Computed values

## amorphous indium zinc oxide with an atomic In:Zn ratio of 2:1, In atom (bonded to 5 O at 2.08 to 2.25 Å), defect-free quenched configuration #6
HSE06 on r²SCAN geometries results
remark: such values missed their lab check, which had only other elements; a learned potential made the glass; the sign means little, as η is near 1
quadrupole coupling C_Q of ¹¹⁵In: 232 MHz

## amorphous multicomponent oxide with In, Ga and Zn cations in a mole ratio of 1:3:6, In atom (bonded to 6 O at 2.15 to 2.28 Å), defect-free quenched configuration #5
HSE06 on r²SCAN geometries results
remark: such values missed their lab check, which had only other elements; a learned potential made the glass
quadrupole coupling C_Q of ¹¹⁵In: 122 MHz